DFT results

Formula & Case & Method & Remark & Result \\
\hline
perovskite SrTiO3 with 2 Y for Sr and 1 Sr vacancy in 8 formula units & lowest arrangement found, stress-free, space group Pmm2, pseudocubic axes a ≤ b ≤ c, single domain at 0 K and fixed strain & DFT (LDA) & the same calculation in r2SCAN+rVV10 missed its lab check; the cell is polar, so this may be a frozen ferroelectric's response; omits the quantum motion that keeps real SrTiO3 non-polar & mean static permittivity 58.8; static permittivity along a 73.3; static permittivity along b 77.1; static permittivity along c 26.2 \\
lanthanum–cerium co-doped tetragonal Hf$_{0.5}$Zr$_{0.5}$O$_{2}$ (P42/nmc), on 6.25% and 3.12% of cation sites respectively, with 1.56% of O sites vacant as compensation & cell and ions relaxed to zero stress, single Zr$_{15}$Hf$_{14}$La$_{2}$CeO$_{63}$ SQS cell & DFT-r2SCAN & the same calculation in r2SCAN+rVV10 missed its lab check & mean static permittivity (at fixed strain) 52.8; lowest principal static permittivity (at fixed strain) 23.2; middle principal static permittivity (at fixed strain) 55.9; highest principal static permittivity (at fixed strain) 79.3 \\
O-deficient, Sc-doped monoclinic ZrO$_{2}$ (P21/c), 18.8% of cation sites holding Sc and 4.69% of O sites empty for charge neutrality & cell and ions relaxed to zero stress, single Zr$_{26}$Sc$_{6}$O$_{61}$ SQS cell & DFT-PBEsol & - & mean static permittivity (at fixed strain) 19.4; lowest principal static permittivity (at fixed strain) 16.8; middle principal static permittivity (at fixed strain) 19.9; highest principal static permittivity (at fixed strain) 21.6 \\
anatase TiO$_{2}$ supercell of 8 formula units with 1 Al substituting for Ti and 1 Cl for O & lowest-energy config. found, stress = 0, SG P1, ideal anatase axes, a ≤ b, single domain, const. strain, T = 0 K & DFT-PBEsol & the same calculation in r2SCAN+rVV10 missed its lab check; the cell is polar, so this may be a frozen ferroelectric's response & mean static permittivity 44.8; static permittivity along a 42.2; static permittivity along b 61.3; static permittivity along c 31.0 \\
boron-doped TiO$_{2}$ anatase (2 B in place of titanium and 1 vacant oxygen site in 8 formula units) & lowest-energy config. found, stress = 0, SG P1, ideal anatase axes, a ≤ b, single domain, const. strain, T = 0 K & DFT-PBEsol & the same calculation in r2SCAN+rVV10 missed its lab check; the anatase cell is probably only metastable; the cell is polar, so this may be a frozen ferroelectric's response & mean static permittivity 31.6; static permittivity along a 44.1; static permittivity along b 38.1; static permittivity along c 12.5 \\
HfO$_{2}$:Y (Pca2₁, 6.25% cation-site substitution, 1.56% of O sites vacant for charge balance) & cell and ions relaxed to zero stress, single Hf$_{30}$Y$_{2}$O$_{63}$ SQS cell & DFT-HSE06 & - & mean static permittivity (at fixed strain) 20.9; static permittivity along the long axis a (at fixed strain) 18.4; static permittivity along b (at fixed strain) 22.1; static permittivity along the polar axis c (at fixed strain) 22.2 \\
Ce-doped tetragonal ZrO$_{2}$ (P42/nmc) with 3.12% of the cation sites substituted & cell and ions relaxed to zero stress, single Zr$_{31}$CeO$_{64}$ SQS cell & DFT-PBEsol & the same calculation in r2SCAN+rVV10 missed its lab check & mean static permittivity (at fixed strain) 50.7; lowest principal static permittivity (at fixed strain) 20.2; middle principal static permittivity (at fixed strain) 65.3; highest principal static permittivity (at fixed strain) 66.6 \\
rutile-structured TiO$_{2}$ with Ti-site co-substitution of 1 In and 1 Ta per 8-f.u. supercell & most stable configuration found, fully relaxed cell, monoclinic Cm, parent rutile axes with a ≤ b, monodomain, constant strain, T = 0 K & DFT (LDA) & the same calculation in r2SCAN+rVV10 missed its lab check; a very soft mode makes the permittivity uncertain along one axis; functionals give different space groups; the cell is polar, so this may be a frozen ferroelectric's response; undoped rutile TiO2 comes out much too soft & mean static permittivity 234; static permittivity along a 296; static permittivity along b 296; static permittivity along c 111 \\
HfO$_{2}$:Co (Pca2₁, 9.38% cation-site substitution, 4.69% of O sites vacant for charge balance) & cell and ions relaxed to zero stress, single Hf$_{29}$Co$_{3}$O$_{61}$ SQS cell & DFT-r2SCAN & - & mean static permittivity (at fixed strain) 22.0; static permittivity along the long axis a (at fixed strain) 19.0; static permittivity along b (at fixed strain) 23.0; static permittivity along the polar axis c (at fixed strain) 23.9 \\
SrTiO$_{3}$ perovskite with 2 Er on Ti sites and 1 oxygen vacancy per 4 f.u. & 0 K clamped monodomain response, lowest-energy atomic arrangement found, zero-stress geometry in Pm, axes a$_{pc}$ ≤ b$_{pc}$ ≤ c$_{pc}$ & DFT (LDA) & the same calculation in r2SCAN+rVV10 missed its lab check; omits the quantum motion that keeps real SrTiO3 non-polar & mean static permittivity 20.7; static permittivity along a 24.0; static permittivity along b 21.5; static permittivity along c 16.5 \\
O-deficient, Mg-doped monoclinic ZrO$_{2}$ (P21/c), 6.25% of cation sites holding Mg and 3.12% of O sites empty for charge neutrality & coherent with the (001) plane of the polar phase at +2% biaxial strain, in its own most stable orientation, one SQS supercell (Zr$_{30}$Mg$_{2}$O$_{62}$) & DFT-r2SCAN & not checked against measurements & mean static permittivity (at fixed strain) 19.3; static permittivity normal to the film (at fixed strain, with its long axis in the film's plane and its twofold axis in the film's plane) 20.9; mean optical permittivity 4.69; lowest principal static permittivity (at fixed strain) 16.8; middle principal static permittivity (at fixed strain) 20.0; highest principal static permittivity (at fixed strain) 21.0 \\
Hf$_{0.5}$Zr$_{0.5}$O$_{2}$:Zn (Pca2₁, 9.38% cation-site substitution, 4.69% of O sites vacant for charge balance) & cell and ions relaxed to zero stress, single Zr$_{15}$Hf$_{14}$Zn$_{3}$O$_{61}$ SQS cell & DFT-r2SCAN & linear only in small fields & mean static permittivity (at fixed strain) 25.1; static permittivity along the long axis a (at fixed strain) 21.3; static permittivity along b (at fixed strain) 25.7; static permittivity along the polar axis c (at fixed strain) 28.2 \\
perovskite-phase CaTiO$_{3}$ with Y occupying 3 of the Ca sites and Al occupying 3 of the Ti sites in 8 formula units & monodomain at 0 K and constant strain, one unstressed quasi-random configuration, SG P1, pseudocubic lattice parameters a ≤ b ≤ c & r2SCAN+rVV10 with PBEsol's Born charges and ε∞ & this method missed its lab check; the perovskite cell's tilts and polarity may come from its cation order; the cell is polar, so this may be a frozen ferroelectric's response; r2SCAN+rVV10 overestimates undoped CaTiO3's permittivity & mean static permittivity 53.0; static permittivity along a 56.2; static permittivity along b 64.7; static permittivity along c 38.0 \\
rocksalt MgO/CaO (110) superlattice & 2 and 2 cation planes in turn, stress-free, space group Pmmn, pseudocubic axes a ≤ b, single domain at 0 K and fixed strain & r2SCAN+rVV10 with PBEsol's Born charges and ε∞ & not checked against measurements; r2SCAN+rVV10 misses the rise in permittivity seen in real (Be,Mg)O films & mean static permittivity 24.1; static permittivity normal to the layers 11.9; static permittivity along a 12.3; static permittivity along b 12.3; static permittivity along c 47.8 \\
Ruddlesden-Popper form of Sr$_{5}$Ti$_{4}$O$_{13}$ & (001) film at +2% biaxial strain, space group Cmc21, the ideal Ruddlesden-Popper cell's axes a ≤ b, single domain at 0 K and fixed strain & r2SCAN+rVV10 with PBEsol's Born charges and ε∞ & this method missed its lab check; the cell is polar, so this may be a frozen ferroelectric's response & mean static permittivity 68.1; static permittivity normal to the film 34.6; static permittivity along a 84.8; static permittivity along b 84.8; static permittivity along c 34.6 \\
P21/c monoclinic phase of HfO$_{2}$ with Al dopants on 6.25% of cation sites and V co-dopants on 6.25% & cell and ions relaxed to zero stress, single Hf$_{28}$Al$_{2}$V$_{2}$O$_{64}$ SQS cell & r2SCAN+rVV10 & - & mean static permittivity (at fixed strain) 20.0; lowest principal static permittivity (at fixed strain) 15.2; middle principal static permittivity (at fixed strain) 22.0; highest principal static permittivity (at fixed strain) 22.8 \\
rutile (110) TiO$_{2}$/SnO$_{2}$ SL & cation planes per layer: 2/2, stress-free, SG P$\bar{1}$, axes: ideal rutile with a ≤ b, single domain, const. strain, T = 0 K & DFT-PBEsol & the same calculation in r2SCAN+rVV10 missed its lab check; undoped rutile TiO2 comes out much too soft & mean static permittivity 44.1; static permittivity normal to the layers 24.7; static permittivity along a 23.3; static permittivity along b 22.4; static permittivity along c 86.6 \\
Hf$_{0.5}$Zr$_{0.5}$O$_{2}$:Be (Pca2₁, 3.12% cation-site substitution, 1.56% of O sites vacant for charge balance) & (001) layer biaxially strained by 0%, one Zr$_{16}$Hf$_{15}$BeO$_{63}$ quasirandom cell, no configurational averaging & DFT-r2SCAN & not checked against measurements & mean static permittivity (at fixed strain) 23.3; static permittivity normal to the film (at fixed strain) 24.9; mean optical permittivity 4.78; static permittivity along the long axis a (at fixed strain) 19.9; static permittivity along b (at fixed strain) 25.1; static permittivity along the polar axis c (at fixed strain) 24.9 \\
tetragonal P42/nmc ZrO$_{2}$ with La substituting 6.25% of the cation sites and charge-compensating vacancies on 1.56% of the O sites & coherent with the (001) plane of the polar phase at 0% biaxial strain, in its own most stable orientation, one SQS supercell (Zr$_{30}$La$_{2}$O$_{63}$) & DFT (LDA) & the same calculation in r2SCAN+rVV10 missed its lab check; functionals disagree widely & mean static permittivity (at fixed strain) 46.4; static permittivity normal to the film (at fixed strain, with its fourfold axis in the film's plane) 59.7; lowest principal static permittivity (at fixed strain) 21.8; middle principal static permittivity (at fixed strain) 54.1; highest principal static permittivity (at fixed strain) 63.1 \\
O-deficient, Ni-doped monoclinic Hf$_{0.5}$Zr$_{0.5}$O$_{2}$ (P21/c), 6.25% of cation sites holding Ni and 3.12% of O sites empty for charge neutrality & cell and ions relaxed to zero stress, single Hf$_{15}$Zr$_{15}$Ni$_{2}$O$_{62}$ SQS cell & DFT (LDA) & the gap is narrow, which makes responses unsure & mean static permittivity (at fixed strain) 17.9; lowest principal static permittivity (at fixed strain) 15.1; middle principal static permittivity (at fixed strain) 18.6; highest principal static permittivity (at fixed strain) 20.0 \\
rutile phase of TiO$_{2}$ & (110) film at -1% biaxial strain, space group Imma, the ideal rutile cell's axes a ≤ b, single domain at 0 K and fixed strain & DFT-PBEsol & the same calculation in r2SCAN+rVV10 missed its lab check; undoped rutile TiO2 comes out much too soft & mean static permittivity 187; static permittivity normal to the film 171; static permittivity along a 141; static permittivity along b 141; static permittivity along c 280 \\
perovskite SrZrO3 & (110) film at 0% biaxial strain, space group P-1, pseudocubic axes a ≤ b, single domain at 0 K and fixed strain & DFT (LDA) & not checked against measurements & mean static permittivity 32.7; static permittivity normal to the film 33.7; static permittivity along a 35.5; static permittivity along b 31.7; static permittivity along c 30.7 \\
monoclinic (P21/c) Hf0.5Zr0.5O2 with Lu on 6.25% of the cation sites and compensating vacancies on 1.56% of the O sites & clamped to the polar phase's (001) plane at 0% biaxial strain, in its own lowest orientation, one quasi-random Hf15Zr15Lu2O63 cell & DFT-r2SCAN & not checked against measurements & mean static permittivity (at fixed strain) 18.6; static permittivity normal to the film (at fixed strain, with its long axis along the film's normal and its twofold axis in the film's plane) 15.8; mean optical permittivity 4.66; lowest principal static permittivity (at fixed strain) 15.5; middle principal static permittivity (at fixed strain) 20.1; highest principal static permittivity (at fixed strain) 20.2 \\
HfO$_{2}$:Bi (Pca2₁, 6.25% cation-site substitution, 1.56% of O sites vacant for charge balance) & cell and ions relaxed to zero stress, single Hf$_{30}$Bi$_{2}$O$_{63}$ SQS cell & r2SCAN+rVV10 & - & mean static permittivity (at fixed strain) 22.0; static permittivity along the long axis a (at fixed strain) 19.8; static permittivity along b (at fixed strain) 23.1; static permittivity along the polar axis c (at fixed strain) 23.2 \\